First-principles data

Ta₃VCo₂ (Fmm2, #42) was studied in HSE06, where its volume equals 14.5 Å³/atom. Within PBEsol, Ge8SSe2Te5 (P1) is found to have a theoretical widest gap near the Fermi level of 0.325 eV and a theoretical gap between filled and empty levels of 0.325 eV. LaAu4Ag2 (I4/mmm) was studied in PBEsol, where its density of states within about 0.4 eV of the Fermi level equals 0.485 states/eV per atom, its shear modulus (Hill average) equals 28.35 GPa, its Young's modulus (Hill average) equals 78.79 GPa, its elastic constant C11 equals 153.1 GPa, its elastic constant C12 equals 110.1 GPa and its elastic constant C13 equals 87.33 GPa. Within HISS, a (112̄0) slab of MgCd₂HgTe₄ (R3m, #160) (t_film = 9.2 Å) is found to have an electron affinity of 3.67 eV. A (112̄0) slab of RbHgTlCl₆ (P312, #149) (t_film = 10.2 Å) was studied in HSE06, where its theoretical band gap equals 3.42 eV. V₆SiC₃ (P2₁/m, #11) was studied in r²SCAN, where its lattice constant a equals 8.694 Å, its lattice constant b equals 2.985 Å and its lattice constant c equals 8.791 Å. A Sc-for-Ti substitution (Sc_Ti) (site 1 of 3) in HfTi₃C₂As₂ (P3m1, #156) (substitution level 1/12) was studied in r²SCAN+SOC (remark: doubtful: it includes the strain energy of another functional's geometry), where its substitution energy equals 0.17 eV. A Ge-for-Al substitution (Ge_Al) in CuAlCl₄ (I4̄, #82) (substitution level 1/5) was studied in LDA, where its net spin moment of the cell equals 1 μB and its largest spin moment on one atom equals 0.178 μB.